SrAgPO4 in No. 82 by HSE => calculated bandgap 3.94 eV
silver tetrathiophosphate (Ag3PS4) in No. 121 by HSE (remark: without LO-TO splitting) => top zone-centre optical mode 512 1/cm